First-principles data

Within GGA-PBEsol, B(C) in LiCO₂ (P2₁/c) (1 out of 8) is found to have a unit-cell parameter a of 3.582 Å, a unit cell dimension b of 5.056 Å, a c lattice constant of 9.516 Å, a mean distance between the dopant and its 2 nearest neighbours of 1.296 Å and a change in average atomic volume of -3.729 %. Within GGA-PBEsol, Mn(Co) in InCoRhTi (I-4m2) (1 out of 8) is found to have a unit-cell parameter a of 4.343 Å, a c lattice constant of 6.139 Å, a mean distance between the dopant and its 8 nearest neighbours of 2.649 Å and a change in average atomic volume of -0.134 %.